First-principles data

Indium-site titanium adjacent to a native oxygen interstitial in c-indium oxide (defect charge +2, C1 point symmetry) was studied in r2SCAN meta-GGA (remark: further local modes may be missing), where its oxygen–oxygen bond distance in the defect centre equals 1.342 angstrom and its net spin magnetic moment equals 1 Bohr magnetons. An O atom (in C7H9O3Ru; bonded to O and C; one of 2 alike) of the adsorbed product of the step O-Ru(EtCp)* + O3 → O-Ru(EtCpO3)* (earlier: Ru(EtCp)(dmpd) binds at O-H and loses dmpd as Hdmpd; dmpd = 2,4-dimethylpentadienyl) on α-cristobalite SiO₂(101) slab with single (Q3) silanols at a coverage of 4.9 nm⁻² (0.61 nm⁻² coverage) was studied in r2SCAN+rVV10 (remark: the product may have lower forms), where its bonded O–O distance equals 1.44 angstrom, its O-C bond distance equals 1.44 angstrom and its height z (z = 0 at the top heavy atom of the adsorbate-free surface) equals 2.2 angstrom.